Compound  Symmetry  Method  Shear modulus of elasticity [GPa]  Young's modulus of elasticity [GPa]  Poisson ratio  Mass per unit volume [g/cm3]  Bulk modulus [GPa]  Universal anisotropy index A^U
Mg2Au2Sb  P4/mbm  DFT (r2SCAN)  21.9  60.1  0.37  9.49  77.7  0.85
tetragonal RhPtAu2  No. 99  DFT (r2SCAN)  50.2  138  0.38  17.9  192  0.46